First-principles data

a free-standing (111) film of 5 cation layers cut from polar orthorhombic (Pca21) Hf0.5Zr0.5O2 (polar axis c, Hf and Zr in alternate planes, with 1 H2O taken up on each face per 45 Å² cell) was studied in PBEsol on r2SCAN+rVV10 geometries (remark: not checked against measurements; includes the effect of the field from its faces' net charge), where its slab energy in excess of the bulk crystal and free H2O at 0 K, divided by the total area of both surfaces equals 0.790 J/m² and its formation energy relative to monoclinic P21/c bulk and gas-phase H2O at 0 K equals 279.1 meV per cation.

Within rev-vdW-DF2, the reaction Ni(CH2CHCH2)* → Ni* + CH2CHCH2* on Ni-terminated δ-Ni2Si(100) (axes b < a < c) (remark: this method missed its lab check; the saddle has no imaginary mode on a rigid slab) is found to have an E_a from the adsorbed reactant of 0.28 eV.

Within r2SCAN, an O atom (bonded to 1 In and 2 Ga; 3.28 Å from the defect) at an O vacancy (charge +2; the missing O was bonded to 2 In and 2 Zn; nearest metals In at 2.0 Å, Zn at 2.5 Å, In at 2.6 Å, Zn at 3.1 Å and Zn at 3.3 Å) in InGaZnO4 (amorphous, low density, 5.53 g/cm³) (remark: such values missed their lab check; a learned potential made the glass; includes a lasting rearrangement of the glass) is found to have a C_Q(¹⁷O) of 5.86 MHz and a quadrupolar asymmetry of 0.60.

Within PBEsol on r2SCAN+rVV10 geometries, a short-circuited Mo(110)/Hf0.5Zr0.5O2(001)/Mo(110) capacitor with a polar Pca2_1 film (8 cation planes thick, ordered alloy, bcc Mo strained to fit the film, abrupt single-domain model, polarization counted from cubic fluorite, with 1/2 H added for each outermost cation at its top interface, polarized away from the top interface) (remark: not checked against measurements) is found to have a normal component of the electric field within the film (negative if directed against the polarisation) of -0.9 MV/cm.

Within ωB97X-D3(BJ), gaseous Rh(Me-amd)(CO)⁻ (doublet, anion of: carbonyl(N,N'-dimethylacetamidinato)rhodium) is found to have a shortest central atom–ligand distance d(Rh–N) of 2.205 angstrom, a longest Rh–N distance from the central atom to a ligand of 2.278 angstrom, a Rh(center)–C(ligand) distance of 1.794 angstrom, a smallest ∠(C–Rh–N) of 116 deg, a widest angle at rhodium between Rh–C and Rh–N bonds of 175 deg and an angle subtended at Rh by two N atoms of 59 deg.

Within PBE0-D3(BJ)//ωB97X-D3(BJ), the CrCl2⁻ + O dissociation channel of electron attachment to an isolated CrOCl2 molecule (remark: not checked against measurements) is found to have a thermochemical threshold at 0 K of 1.87 eV.

Within rev-vdW-DF2 on r2SCAN+rVV10 geometries, the reaction P-O + HF → P-F + H-O of one molecule with one P-O bond in B- and P-doped silica glass with B:P:Si = 3:2:14 (simulated as Si28B6P4O75) (at one 1.56 Å bond picked as typical, with the attacked P bonded to 4 O, and the leaving O to 1 P and 1 Si at an angle of 134° to the bond) (remark: the same calculation in r2SCAN+rVV10 missed its lab check on reaction energies; the glass is a bond-switching model) is found to have a ΔE_rxn (vs. free molecule + empty glass, negative = favourable) of 0.59 eV.

An O atom (bonded to 2 In and 1 Zn at 2.01 to 2.24 Å) in amorphous In-Zn oxide (In:Zn = 1:1) (defect-free, quenched sample 2) was studied in r2SCAN (remark: such values missed their lab check; a learned potential made the glass; the sign means little, as η is near 1), where its C_Q(¹⁷O) equals 3.33 MHz and its quadrupolar asymmetry equals 1.